Simulation summary

r2SCAN run on gallium mononitride, Be-for-Ga substitution adjacent to a Zn-for-Ga substitution (Be_{Ga}–Zn_{Ga}), M_tot = 0 μ_B at q = 0, M_tot = 1 μ_B at q = -1 (remark: one charge is never the lowest (negative U); one charge would lose its carrier to a band; this method missed its lab check) finished: (-/0) CTL above the VBM = -0.46 eV, (-/0) CTL below the CBM = 2.83 eV
HSE06 run on Mn_Mo + H adatom pair in a suspended 2H-MoSe₂ monolayer (remark: the defect holds the carrier little better than the perfect sheet does; such values missed their lab check) finished: (2-/-) CTL above the VBM = 2.32 eV, (2-/-) CTL below the CBM = -0.35 eV, (-1/-2) charge transition level relative to the vacuum level = -3.40 eV
HISS run on monoclinic zirconium(IV) oxide, vanadium-for-Zr substitution, M_tot = 0 μ_B at q = +1, M_tot = 1 μ_B at q = 0 (remark: this method missed its lab check) finished: (0/+) CTL above the VBM = 1.82 eV, (0/+) CTL below the CBM = 4.31 eV
r2SCAN run on elemental silicon, B substitutional adjacent to a Pt substitutional (B_{Si}–Pt_{Si}), M_tot = 0 μ_B at q = +1, M_tot = 1 μ_B at q = 0 (remark: this method missed its lab check) finished: (0/+) CTL above the VBM = 0.15 eV, (0/+) CTL below the CBM = 0.62 eV
r2SCAN run on interstitial Mo in amorphous TeO₂, average of the lowest-energy sites of the cells (remark: not checked against measurements; a learned potential made the glass; a charge between them is left out, as it didn't stay on the guest) finished: (0/5+) CTL above the VBM = 1.34 eV
DD-RSH-CAM run on Ga₃AlP₄ (space group P-43m, cubic), Cr-for-Ga substitution (Cr_{Ga}), ordered alloy (remark: less sure for a partly filled d or f shell; a charge may not be stable; this method missed its lab check) finished: (2-/-) CTL above the VBM = 2.37 eV, (2-/-) CTL below the CBM = 0.01 eV
HSE06 + a hydrogenic model with r²SCAN's band mass run on zinc-blende InSb (space group F-43m), Pb on In's site (remark: an unsure finite-size correction; spin-orbit coupling matters here, and is left out; this method missed its lab check) finished: (0/+) CTL above the VBM = 0.36 eV, (0/+) CTL below the CBM = 0.00 eV
DD-RSH-CAM run on Al₈SbAs₇ (space group F-43m, cubic), Cl-for-Sb substitution (Cl_{Sb}), ordered alloy (remark: a charge may not be stable) finished: (+/2+) CTL above the VBM = 1.34 eV, (+/2+) CTL below the CBM = 0.44 eV, (0/+) CTL above the VBM = 1.45 eV, (0/+) CTL below the CBM = 0.34 eV
DD-RSH-CAM run on YAG (Y3Al5O12) (space group Ia-3d), interstitial Ag (remark: a lower state may be missing; less sure for a partly filled d or f shell; the host's gap may be too wide; this method missed its lab check) finished: (2+/3+) CTL above the VBM = 1.68 eV, (2+/3+) CTL below the CBM = 6.40 eV, (+/2+) CTL above the VBM = 2.32 eV, (+/2+) CTL below the CBM = 5.76 eV
DD-RSH-CAM run on MgZnSe₂ (space group P-4m2, tetragonal), Gd-for-Zn substitution (Gd_{Zn}), ordered alloy (remark: the carriers may be the host's own; this method missed its lab check; 4f levels left out) finished: (-/+) CTL above the VBM = 3.60 eV, (-/+) CTL below the CBM = 0.15 eV
PBEsol on r²SCAN geometries run on interstitial Rh in amorphous GeS₂, average of the lowest-energy sites of the cells (remark: not checked against measurements; a learned potential made the glass; the guest binds to a flaw of the glass in some cells) finished: (-/+) CTL above the VBM = 0.51 eV
r2SCAN run on zinc monoxide, Ag-for-Zn substitution adjacent to a S-for-O substitution (Ag_{Zn}–S_{O}), minimum-energy configuration at every charge state (remark: its two charges lie on unlike sites or axes; not checked against measurements) finished: (-/0) CTL above the VBM = 0.80 eV, pressure dependence of the (0/-1) level above EV, d(ET − EV)/dP = -8 meV/GPa, pressure coefficient of the energy separation from the (0/-1) level up to the CBM = 19 meV/GPa
HISS run on bixbyite diindium trioxide, Co-for-In substitution (Co_{In}), 6-fold O-coordinated In site, mean distance 2.18 Å, total magnetic moment 4 μB for q = 0 and 3 μB for q = -1 (remark: this method missed its lab check) finished: (-/0) CTL above the VBM = 2.18 eV, (-/0) CTL below the CBM = 1.37 eV
DD-r²SCAN run on alpha-aluminum(III) oxide, C-for-Al substitution (C_{Al}), spin magnetic moments of 0 and 1 μB in charge states -1 and -2, respectively, metastable in charge state -1 (remark: it has rearranged away from the named sites; one charge is never the lowest (negative U)) finished: (2-/-) CTL above the VBM = 6.69 eV, (2-/-) CTL below the CBM = 3.46 eV
r2SCAN run on aluminium nitride, B-for-Al substitution adjacent to a N-site vacancy (B_{Al}–V_{N}), M_tot = 1 μ_B at q = +2, M_tot = 0 μ_B at q = +1 (remark: this method missed its lab check) finished: (+/2+) CTL above the VBM = 0.91 eV, (+/2+) CTL below the CBM = 3.99 eV
HSE06 run on 4H-SiC (space group P63mc), interstitial C next to interstitial F, in its lowest form at each charge (remark: the spin is unsure; not checked against measurements) finished: (2-/-) CTL above the VBM = 2.61 eV, pressure dependence of the (-1/-2) level above EV, d(ET − EV)/dP = 4 meV/GPa, pressure coefficient of the energy separation from the (-1/-2) level up to the CBM = -1 meV/GPa
HSE06 run on 1T-hafnium(IV) sulfide, Cd-for-Hf substitution (Cd_{Hf}) (remark: not converged with the cell's size; a charge may not be stable) finished: (-/0) CTL above the VBM = 0.44 eV, (-/0) CTL below the CBM = 1.42 eV, (2-/-) CTL above the VBM = 0.52 eV, (2-/-) CTL below the CBM = 1.34 eV
HSE06 + a hydrogenic model with r²SCAN's band mass run on cadmium(II) telluride, interstitial Al atom (Alᵢ) (remark: a lower state may be missing; spin-orbit coupling matters here, and is left out; the guest may have taken a host atom's site; this method missed its lab check) finished: (0/+) CTL above the VBM = 1.56 eV, (0/+) CTL below the CBM = 0.01 eV
DD-RSH-CAM run on HfZrO4 (space group Cmmm), interstitial Li (remark: the carriers may be the host's own; a lower state may be missing; this method missed its lab check) finished: (0/+) CTL above the VBM = 5.95 eV, (0/+) CTL below the CBM = 0.58 eV
r²SCAN+rVV10 run on Br_ad on free-standing ML 2H-MoTe₂ (remark: such values missed their lab check) finished: (0/+) CTL above the VBM = 0.11 eV, (0/+) CTL below the CBM = 1.07 eV, (+1/0) charge transition level relative to the vacuum level = -4.97 eV, (-/0) CTL above the VBM = 0.50 eV, (-/0) CTL below the CBM = 0.67 eV, (0/-1) charge transition level relative to the vacuum level = -4.57 eV
r²SCAN+rVV10 with HSE06 band edges run on galena (lead monosulfide), interstitial As atom (Asᵢ) (remark: a lower state may be missing; spin-orbit coupling matters here, and is left out; this method missed its lab check) finished: (-/+) CTL above the VBM = 0.42 eV, (-/+) CTL below the CBM = 0.38 eV
HSE06 run on alpha-quartz silicon(IV) oxide, Si-site vacancy adjacent to an interstitial H atom (V_{Si}–Hᵢ), net spin moment of 1 μB for the 0 charge state and 0 μB for the -1, metastable (not ground-state) structure at 0 and -1 finished: (-/0) CTL above the VBM = 2.90 eV, (-/0) CTL below the CBM = 4.92 eV
r2SCAN run on an extra Ge atom in amorphous Ta2O5, mean over cells' lowest sites (remark: not checked against measurements; a learned potential made the glass; a charge between them is left out, as it didn't stay on the guest) finished: (2+/4+) CTL above the VBM = 2.13 eV
DD-r²SCAN run on hexagonal La2O3 (space group P-3m1), N on O's site next to Zr on La's site, in its lowest form at each charge (remark: its two charges lie on unlike sites or axes; not checked against measurements) finished: (0/3+) CTL above the VBM = 2.47 eV, pressure dependence of the (+3/0) level above EV, d(ET − EV)/dP = -15 meV/GPa, pressure coefficient of the energy separation from the (+3/0) level up to the CBM = 18 meV/GPa
HSE06 run on adatom of H on free-standing monolayer WSe2 (2H) under 2% biaxial compression (remark: the same atoms are lower as another defect; such values missed their lab check) finished: (0/+) CTL above the VBM = 0.84 eV, (0/+) CTL below the CBM = 1.31 eV, (+1/0) charge transition level relative to the vacuum level = -4.56 eV, (-/0) CTL above the VBM = 1.68 eV, (-/0) CTL below the CBM = 0.47 eV, (0/-1) charge transition level relative to the vacuum level = -3.73 eV
r²SCAN with HSE06 band edges run on ZrSiO4 (space group I41/amd), Pt on Si's site (remark: spin-orbit coupling matters here, and is left out; less sure for a partly filled d or f shell; the host's gap may be too narrow) finished: (+/2+) CTL above the VBM = 0.77 eV, (+/2+) CTL below the CBM = 5.68 eV, (0/+) CTL above the VBM = 1.81 eV, (0/+) CTL below the CBM = 4.64 eV, (-/0) CTL above the VBM = 3.15 eV, (-/0) CTL below the CBM = 3.30 eV
rev-vdW-DF2 run on In adsorbed on free-standing monolayer 1T-PtS₂ (remark: depends on the cell's size; such values missed their lab check) finished: (-/0) CTL above the VBM = 2.08 eV, (-/0) CTL below the CBM = -0.32 eV, (0/-1) charge transition level relative to the vacuum level = -4.48 eV
HSE06 run on carbon (space group Fd-3m, cubic), Sn substitutional adjacent to an interstitial H atom (Sn_{C}–Hᵢ), M_tot = 1 μ_B at q = 0, M_tot = 0 μ_B at q = -1 (remark: the pair isn't bound at some charges) finished: (-/0) CTL above the VBM = 3.77 eV, (-/0) CTL below the CBM = 1.52 eV
r2SCAN run on germanium, Pd substitutional (Pd_{Ge}), minimum-energy configuration at every charge state (remark: the spin is unsure) finished: (-/0) CTL above the VBM = 0.34 eV, pressure dependence of the (0/-1) level above EV, d(ET − EV)/dP = 7 meV/GPa, pressure coefficient of the energy separation from the (0/-1) level up to the CBM = 39 meV/GPa
HSE06 run on MgZnO₂ (space group Pmc2₁, orthorhombic), Mn-for-Mg substitution (Mn_{Mg}), ordered alloy (remark: less sure for a partly filled d or f shell; the host's gap may be too narrow; this method missed its lab check) finished: (+/2+) CTL above the VBM = 0.58 eV, (+/2+) CTL below the CBM = 3.28 eV, (0/+) CTL above the VBM = 1.67 eV, (0/+) CTL below the CBM = 2.20 eV
r2SCAN run on cubic yttrium sesquioxide (space group Ia-3, cubic), Ca-for-Y substitution adjacent to a Zr-for-Y substitution (Ca_{Y}–Zr_{Y}), minimum-energy configuration at every charge state (remark: not checked against measurements) finished: (-/0) CTL above the VBM = 4.62 eV, pressure dependence of the (0/-1) level above EV, d(ET − EV)/dP = 17 meV/GPa, pressure coefficient of the energy separation from the (0/-1) level up to the CBM = 10 meV/GPa
r²SCAN+rVV10 on r²SCAN geometries run on interstitial Ru in amorphous CaMgSi₂O₆, average of the lowest-energy sites of the cells (remark: not checked against measurements; a learned potential made the glass) finished: (3+/4+) CTL above the VBM = 0.36 eV, (2+/3+) CTL above the VBM = 1.40 eV, (0/2+) CTL above the VBM = 2.81 eV, (-/0) CTL above the VBM = 3.25 eV